- alpha-aluminium oxide (#167), O-site N adjacent to Al-site Zr, charge state 0, C1 symmetry: RPBE at r²SCAN's lattice mean distance from N to 2 Al neighbours (for the defect's N) 1.861 Å